Ag (No. 225), $\mathrm{Mg_{Ag}}$ center by PBEsol (remark: this method missed its lab check) => one third of the trace of the isotropic elastic dipole tensor, Tr(P)/3 (positive if the defect expands the lattice) 0.9 eV
C (Fd-3m), Sb on C's site, in its lowest form at each charge by HSE06 => isotropic elastic dipole in charge state +1 with the Fermi level at the VBM (positive for lattice expansion) 48.9 eV
diamond cubic Si, $\mathrm{Re_{i}}$ center, in its lowest form at each charge by HSE06 => isotropic elastic dipole in charge state +1 with the Fermi level at the VBM (positive for lattice expansion) 1.1 eV
face-centered cubic Au, $\mathrm{V_{Au}}$ center by RPBE (remark: the same calculation in PBEsol missed its lab check) => one third of the trace of the isotropic elastic dipole tensor, Tr(P)/3 (positive if the defect expands the lattice) -5.0 eV
Cu (Fm-3m), interstitial He, in the lowest form on its migration path by PBEsol (remark: this method missed its lab check) => one third of the trace of the isotropic elastic dipole tensor, Tr(P)/3 (positive if the defect expands the lattice) 10.6 eV
3C-SiC (F-43m), interstitial Cr, in the lowest form on its migration path by r²SCAN (remark: not checked against measurements) => isotropic elastic dipole in charge state +1 with the Fermi level at the VBM (positive for lattice expansion) 18.1 eV
Al (No. 225), $\mathrm{Sn_{Al}}$ center by r²SCAN (remark: the same calculation in PBEsol missed its lab check) => one third of the trace of the isotropic elastic dipole tensor, Tr(P)/3 (positive if the defect expands the lattice) 6.3 eV
rock salt TaC (No. 225), $\mathrm{Cr_{Ta}}$ center by RPBE (remark: not checked against measurements) => one third of the trace of the isotropic elastic dipole tensor, Tr(P)/3 (positive if the defect expands the lattice) -5.9 eV
CsCl-type RuAl, $\mathrm{Ti_{Ru}}$ center by RPBE (remark: not checked against measurements) => one third of the trace of the isotropic elastic dipole tensor, Tr(P)/3 (positive if the defect expands the lattice) 6.3 eV
MgO (Fm-3m), interstitial Li, in the lowest form on its migration path by r²SCAN (remark: not checked against measurements) => isotropic elastic dipole in charge state +1 with the Fermi level at the VBM (positive for lattice expansion) 9.1 eV
diamond-cubic Ge (Fd-3m), interstitial Ga, in the lowest form on its migration path by PBEsol (remark: the same calculation in r2SCAN missed its lab check) => isotropic elastic dipole in charge state +1 with the Fermi level at the VBM (positive for lattice expansion) 9.4 eV
CaF2-type NiSi$_2$, $\mathrm{Cr_{Ni}}$ center by r²SCAN (remark: not checked against measurements) => one third of the trace of the isotropic elastic dipole tensor, Tr(P)/3 (positive if the defect expands the lattice) -2.5 eV
bcc Ta, $\mathrm{Si_{Ta}}$ center by RPBE (remark: the same calculation in PBEsol missed its lab check) => one third of the trace of the isotropic elastic dipole tensor, Tr(P)/3 (positive if the defect expands the lattice) -5.8 eV
rock salt TiN (No. 225), $\mathrm{V_{N}}$ center by RPBE (remark: not checked against measurements) => one third of the trace of the isotropic elastic dipole tensor, Tr(P)/3 (positive if the defect expands the lattice) -0.5 eV
fcc Ir (Fm-3m), vacancy of Ir by r²SCAN (remark: the same calculation in PBEsol missed its lab check) => one third of the trace of the isotropic elastic dipole tensor, Tr(P)/3 (positive if the defect expands the lattice) -12.5 eV
zinc-blende GaAs (F-43m), interstitial Ti, in the lowest form on its migration path by HSE06 (remark: the same calculation in r2SCAN missed its lab check) => isotropic elastic dipole in charge state +1 with the Fermi level at the VBM (positive for lattice expansion) 5.6 eV